compound  space group  functional  volume per atom [Å³ per atom]
RbTiF5  Imma, #74  r²SCAN  17